Computed values

Ba2AsBr (space group R-3m) by LDA (remark: doubtful) -> hole effective mass m_h* harmonically averaged over directions 1.252 m_0